First-principles data

binary-encounter-Bethe (BEB) theory on G0W0 levels//ωB97X-D3(BJ) predicts that gaseous GaMe(OAc) (name: (acetato)(methyl)gallium) (remark: this method missed its lab check) has a total electron ionization (EI) cross-section maximum of 14.2 Å².
r²SCAN+rVV10 on rev-vdW-DF2 geometries gives an ordered monolayer of the phosphonic acid C12H27O3P (R-PO(OH)2 → RPO3H* + ½ H2, R = dodecyl) on clean niobium (110) surface (3.72 molecules per nm², 2 per cell) (remark: this kind of calculation missed its lab check; such changes were mostly too negative) a work function change upon coating of -2.17 eV.
r²SCAN+rVV10 gives a bilayer of GaSe-type GaInSe2 (Se-Ga-In-Se from the bottom) in AbbA AbbA stacking (sites lettered from the bottom, anions in capitals) (remark: not checked against measurements) a relative energy with respect to AbbA BccB stacking of 76.00 meV per unit cell, an interlayer gap Δz between the interfacial atomic planes of 3.906 Å and an electrostatic potential difference (vacuum above minus vacuum below) of -462.2 mV.
PW6B95-D3(BJ)//ωB97X-D3(BJ) gives the reactant complex (RC) of the oxidative addition RuCl₂(CO)₂(g) + SiH₂Cl₂(g) → Ru(SiH₂Cl)Cl₃(CO)₂(g) (singlet) (remark: not checked against measurements) an enthalpy minus the summed enthalpies of the isolated reactants, all at 298 K of -66.8 kJ/mol.
HSE06 hybrid DFT predicts that O-deficient, Ho-doped monoclinic HfO₂ (P21/c), 6.25% of cation sites holding Ho and 1.56% of O sites empty for charge neutrality (stress-free, one quasi-random Hf30Ho2O63 cell) (remark: not checked against measurements) has a mean electronic dielectric constant of 4.20.
HSE06 on r²SCAN+rVV10 geometries gives antipolar orthorhombic (Pbca) Hf0.5Zr0.5O2 with Ba on 3.12% of the cation sites and compensating vacancies on 1.56% of the O sites (clamped to the polar phase's (001) plane at +2% biaxial strain, in its own lowest orientation, one quasi-random Zr16Hf15BaO63 cell) (remark: not checked against measurements) a calculated electronic band gap (counting any defect levels) of 5.49 eV.
HISS predicts that a titanium-on-tin substitution (Ti(Sn)) in rutile SnO₂ (P4₂/mnm) (net spin 1 μB at charge +1 and 0 μB at charge 0) (remark: from an extrapolated curve; such values missed their lab check) has a Franck–Condon relaxation energy in charge state +1 after a vertical transition from charge state 0 of 1.43 eV and an electron–phonon coupling strength (Huang–Rhys factor) in charge state +1, from the geometry of charge state 0 of 41.
HSE06 ΔSCF on r²SCAN+rVV10 geometries gives an O atom (in C12H14O3Y; bonded to O and C; one of 2 alike) of the adsorbed product of the step O-Y(MeCp)2* + O3 → O-Y(MeCp)(MeCpO3)* (earlier: Y(MeCp)3 binds at O-H and loses MeCp as MeCpH) on (101)-oriented α-cristobalite SiO₂ with a single-silanol surface concentration of 4.9 × 10¹⁴ cm⁻² (coverage 0.61 per nm²) (remark: its lab check passed, but had no case like this; the product may have lower forms; less sure, as electrons probably drifted into a level that the hole pulls down) an O 1s binding energy (referenced to the vacuum level of the adsorbate-free surface, calibrated to one measured line) of 538.84 eV and a binding energy offset of the oxygen 1s photoemission peak from the substrate's own peak of 0.89 eV.
rev-vdW-DF2 predicts that the band of the symmetric C-H stretch of CH3 bonded to N (one mode per cell) at the reacting site after the step SiMe3(NMe2) → SiMe3* + NMe2* on bare β-Si3N4(0001) (1.5 nm² cell) (remark: not checked against measurements; the product may have lower forms) has an out-of-plane IR intensity per cell of 41 km/mol.
HSE06 on r²SCAN geometries gives an O atom (bonded to 2 In and 2 Zn at 2.02 to 2.20 Å) in amorphous In-Zn-O with In:Zn = 2:1 (defect-free, quenched sample 3) (remark: such values missed their lab check; a learned potential made the glass) a ¹⁷O C_Q of -3.27 MHz.
r2SCAN meta-GGA predicts that a Ga atom (bonded to 4 O; 3.74 Å from the defect) at an O vacancy (charge +2; the missing O was bonded to 2 Ga and 1 Zn; nearest metals Ga at 1.9 Å, Ga at 2.0 Å, Zn at 2.0 Å, Zn at 3.2 Å and Ga at 3.3 Å) in amorphous Ga-Zn-O with Ga:Zn = 2:1 (remark: not checked against measurements; a learned potential made the glass; includes a lasting rearrangement of the glass; without the cell's charged background, about 0.2 eV higher per unit of positive charge; with the core hole its sign may differ) has an initial-state Ga 1s core-level shift (CLS) from the mean Ga binding energy in the defect-free film of -0.71 eV and an initial-state ΔBE(Ga 1s) vs. the same atom without the defect of -0.26 eV.
HSE06 hybrid DFT predicts that a gallium-on-magnesium substitution adjacent to a titanium-on-magnesium substitution (Ga(Mg)–Ti(Mg)) in rock-salt MgO (in its lowest form at each charge) (remark: the supercell may bias an open shell's anisotropy; not checked against measurements) has a variation in defect formation energy with Fermi level at the top of the valence band, charge state -1, isotropic volume change of -1.5% of 259 meV, a variation in defect formation energy with Fermi level at the top of the valence band, charge state -1, isotropic volume change of +1.5% of -254 meV, a ΔE_f at -2% biaxial strain in the (001) plane, lowest-energy defect orientation, q = -1, E_F = E_VBM of 397 meV, a ΔE_f at +2% biaxial strain in the (001) plane, lowest-energy defect orientation, q = -1, E_F = E_VBM of -507 meV, a ΔE_form (-1% strain, uniaxial stress ∥ [110], q = -1, E_F at VBM, most stable orientation) of 22 meV and a ΔE_form (+1% strain, uniaxial stress ∥ [110], q = -1, E_F at VBM, most stable orientation) of -188 meV.
r²SCAN+rVV10 on r²SCAN geometries gives an extra Na atom in amorphous GeSe (charge +1, mean over cells) (remark: not checked against measurements; a learned potential made the glass) an energy barrier to migrate 10 Å from the most stable site of 0.74 eV.
r²SCAN on HSE06 geometries gives a tin-on-phosphorus substitution (Sn(P)) in cubic GaP (charge 0, spin 1/2, about C1 symmetry, nucleus: P with 4 Ga at 2.34 to 2.37 Å, 3.91 Å from the atom with the most spin) (remark: the isotropic part lacks core polarization) a ³¹P Fermi contact hyperfine constant of 56.6 MHz and a b(³¹P) (A∥ = a + 2b) of 22.1 MHz.
ωB97X-D3(BJ) predicts that the gas-phase ligand exchange ReF6 + AlI3 → ReF5I + AlFI2 has a transition-state entropy at 298 K and 1 bar (relative to the separated reactants, doublet path, step 1 of 2) of -173.0 J/(mol K) and a zero-point contribution to the transition-state enthalpy (relative to the separated reactants, doublet path, step 1 of 2) of 5.8 kJ/mol.
harmonic transition-state theory on rev-vdW-DF2 gives the reaction MoCp(CO)2(NO)* → MoCp(CO)2* + NO* on Mo(110) precovered with 9.1 CO per nm² (1.75 nm² cell) (remark: this method missed its lab check on clean surfaces' barriers; an adsorbed state may be short-lived; the barrier may be too high, as the path starts above the reactants' lowest state; the saddle has no imaginary mode on a rigid slab; a lower path, on which other bonds change too, may exist; may be too fast, as any rise to the separated fragments isn't counted) a decadic logarithm of the forward rate coefficient in s⁻¹ at 200 °C of -4.2, a decadic logarithm of the forward rate coefficient in s⁻¹ at 300 °C of -1.1 and a decadic logarithm of the forward rate coefficient in s⁻¹ at 400 °C of 1.1.